Simulation summary

Q: What does r2SCAN give for BaCuTiS3 (#63)?
A: The average net Bader charge per Ba atom is 1.47 e, the average net Bader charge per Cu atom is 0.47 e, the average net Bader charge per Ti atom is 1.69 e and the average net Bader charge per S atom is -1.21 e.

Q: What does r2SCAN give for Sc3ZrZn4 (#123)?
A: The average net Bader charge per Sc atom is 1.45 e, the average net Bader charge per Zr atom is 1.08 e and the average net Bader charge per Zn atom is -1.36 e.

Task: estimate the r²SCAN+rVV10 result for C2H6Se2 (#43).
Answer: average net Bader charge per C atom -0.23 e, average net Bader charge per H atom 0.06 e and average net Bader charge per Se atom 0.05 e

Task: estimate the r²SCAN+rVV10 result for K2P2S6 (Immm).
Answer: average net Bader charge per K atom 0.85 e, average net Bader charge per P atom 1.75 e and average net Bader charge per S atom -0.87 e

Task: estimate the r2SCAN result for Pd2GaAl2 (P-3m1).
Answer: average net Bader charge per Pd atom -1.98 e, average net Bader charge per Ga atom 0.45 e and average net Bader charge per Al atom 1.75 e

Q: What does r2SCAN give for Sr3Rh3Si2 (Pnma)?
A: The average net Bader charge per Sr atom is 1.30 e, the average net Bader charge per Rh atom is -1.35 e and the average net Bader charge per Si atom is 0.08 e.

Task: estimate the r2SCAN result for TaNb6Pd (#139).
Answer: average net Bader charge per Ta atom -0.08 e, average net Bader charge per Nb atom 0.22 e and average net Bader charge per Pd atom -1.26 e

Task: estimate the r2SCAN result for Rh2IrPt (#47).
Answer: average net Bader charge per Rh atom 0.15 e, average net Bader charge per Ir atom -0.05 e and average net Bader charge per Pt atom -0.24 e

Task: estimate the r2SCAN result for Hf2Co3Zn2 (C2/m).
Answer: average net Bader charge per Hf atom 1.42 e, average net Bader charge per Co atom -0.82 e and average net Bader charge per Zn atom -0.20 e

Task: estimate the r²SCAN+rVV10 result for C18H12BeN2O2S2 (#41).
Answer: average net Bader charge per N atom -1.45 e, average net Bader charge per H atom 0.08 e, average net Bader charge per Be atom 1.75 e, average net Bader charge per C atom 0.13 e, average net Bader charge per O atom -1.38 e and average net Bader charge per S atom 0.32 e

Task: estimate the r²SCAN+rVV10 result for Cu2InGaTe2Se2 (#5).
Answer: average net Bader charge per Cu atom 0.32 e, average net Bader charge per In atom 0.95 e, average net Bader charge per Ga atom 0.86 e, average net Bader charge per Te atom -0.47 e and average net Bader charge per Se atom -0.75 e

Q: What does r2SCAN give for PbReO4Cl (#31)?
A: The average net Bader charge per Pb atom is 1.51 e, the average net Bader charge per Re atom is 2.96 e, the average net Bader charge per O atom is -0.95 e and the average net Bader charge per Cl atom is -0.69 e.

Q: What does r2SCAN give for Pd4PtCu3 (#51)?
A: The average net Bader charge per Pd atom is -0.13 e, the average net Bader charge per Pt atom is -0.33 e and the average net Bader charge per Cu atom is 0.28 e.

Q: What does r2SCAN give for CoGe13Si17P (#6)?
A: The average net Bader charge per Co atom is -0.30 e, the average net Bader charge per Ge atom is -0.18 e, the average net Bader charge per Si atom is 0.21 e and the average net Bader charge per P atom is -0.87 e.

Q: What does r²SCAN+rVV10 give for RbTlSe5 (#8)?
A: The average net Bader charge per Rb atom is 0.80 e, the average net Bader charge per Tl atom is 0.57 e and the average net Bader charge per Se atom is -0.27 e.

Task: estimate the r2SCAN result for Li3Pd3Al2 (#160).
Answer: average net Bader charge per Li atom 0.84 e, average net Bader charge per Pd atom -1.75 e and average net Bader charge per Al atom 1.37 e